DFT results

AlIn2F9 in P-3m1; PET-MAD-S 1.6 (machine-learned potential) (remark: doubtful: the cell and its end members may not have kept one structure); mixing energy relative to AlF3 and InF3 in the Pm-3m structure: 8.454 meV per atom
trigonal Al2F9In in P-3m1, trigonal; PBEsol (remark: doubtful: the cell and its end members may not have kept one structure); mixing energy relative to AlF3 and InF3 in the Pm-3m structure: 18.39 meV per atom